Computed values

r2SCAN+rVV10 gives InSnS2 (space group P-1, #2) a calculated minimum direct band gap of 0.83 eV and a calculated energy gap including spin-orbit interaction of 0.60 eV.
HSE06 gives LiLa4RhO8 (space group Cmmm, #65) a calculated minimum direct band gap of 1.86 eV.
HSE06 predicts that Mn2Nb2O7 (space group C2/m, #12) has a calculated minimum direct band gap of 3.71 eV.
HSE06 gives ytterbium diiodide (space group P-3m1, #164) a calculated minimum direct band gap of 3.12 eV, a calculated energy gap including spin-orbit interaction of 2.44 eV and a calculated SOC-corrected minimum direct gap of 2.50 eV.